DFT results

[DFT (r2SCAN)] Ba3W2O9 [R-3m]: formation energy per atom = -2.92 eV/atom
[PET-OMat-S (machine-learned potential)] Mn4SSeTe2 [#160]: bulk elastic modulus = 35 GPa
[DFT (LDA)] NP5Rb2 [#69]: formation energy per atom = 0.04 eV/atom
[hybrid DFT (HSE06)] Sr4Te3 [#166]: calculated E_gap = 0.00 eV
[hybrid DFT (HSE06)] Au2PSe4 [I-42m]: calculated E_gap = 0.00 eV
[PET-OMat-S+D3(BJ) (machine-learned potential)] BrClI4 [#5] (remark: doubtful: it relaxed to a cell whose proportions differ from the given one's by over 8%): polycrystalline shear modulus in the Voigt-Reuss-Hill approximation = 3.93 GPa, isotropic Young's modulus in the Voigt–Reuss–Hill (VRH) scheme = 10.33 GPa, Γ-point frequency of the computational cell's topmost phonon branch = 246.8 cm^-1, mixing energy relative to I2Br and I2Cl in the C2 structure = 0.796 meV per atom, VRH Poisson's ratio = 0.315
[DFT (LDA)] AlB2-type VB2 [P6/mmm], +1.5% uniaxial strain along [0001]: density of states N(E) averaged over approximately EF ± 0.2 eV = 0.404 states/eV per atom, mean magnitude of the group velocity on the Fermi surface = 4.951 10⁵ m/s, strain energy per atom = 2.479 meV per atom, uniaxial stress (tension positive) = 7.219 GPa
[r2SCAN+D3(BJ)] GaSnSe3 [P-31m], +1.5% biaxial strain in the (0001) plane (remark: without LO-TO splitting): highest phonon wavenumber at q = 0 (without LO–TO splitting) = 231 cm^-1
[r2SCAN+rVV10] NiTeSe4 [P-1], on the lattice of PtTeSe4: frequency of the lowest Γ-point optical mode (negative values denote imaginary frequencies) = 64.82 cm^-1
[hybrid DFT (HSE06)] C4SiTi2V [#156], -1.5% uniaxial strain along [11-20]: calculated E_gap = 0.00 eV
[r2SCAN+D4] BaMg3O4 [#221]: volume per atom = 13.4 Å³ per atom
[HSE06+D3] AsBGaN [#187], -1% biaxial strain in the (0001) plane: relative change in the (0001) interplanar spacing = 0.209 %
[r2SCAN+rVV10] TaZn4Zr [#216]: formation energy per atom = -0.22 eV/atom
[hybrid DFT (HSE06)] BaO3Sn [#65], on the lattice of BaTiO3: calculated E_gap = 3.64 eV [lab value: unstrained BaO3Sn (cubic perovskite, Pm-3m): band gap 2.99 eV (single crystal, 297 K, indirect, optical transmission)]
[LAK] Al2C2Sr [#164], +0.5% biaxial strain in the (0001) plane: volume per atom = 14.4 Å³ per atom
[r2SCAN+D3(BJ)-ATM] PdF4 [Fdd2], +2.4% biaxial strain in the (001) plane, other dimensions held (remark: doubtful): εs = 5.0
[DFT (PBEsol)] BaRh2GaAs [I4mm], +1% biaxial strain in the (100) plane (remark: without LO-TO splitting): highest phonon wavenumber at q = 0 (without LO–TO splitting) = 266 cm^-1
[DFT (PBEsol)] GaOSc3 [#221] (remark: without LO-TO splitting): highest phonon wavenumber at q = 0 (without LO–TO splitting) = 534 cm^-1
[DFT (LDA)] BiCa2MgN [#123]: formation energy per atom = -1.21 eV/atom
[hybrid DFT (HSE06)] α′-Ag3In [Pm-3m], +5.4% shear strain between [110] and [001] (remark: doubtful): strain energy per atom = 8.651 meV per atom
[DFT (r2SCAN)] Ga5In2P7 [#119]: calculated E_gap = 1.64 eV
[vdW-DF] ZrSSe [P3m1], +1% biaxial strain in the (0001) plane: strain energy per atom = 2.159 meV per atom, average in-plane stress (σxx + σyy)/2 (tensile > 0) = 1.264 GPa
[DFT (PBEsol)] AuCaSi2 [#194]: calculated E_gap = 0.00 eV
[r2SCAN+D3(BJ)] Br6F3Lu2Y [#12], +0.5% uniaxial strain along [001]: volume per atom = 27.7 Å³ per atom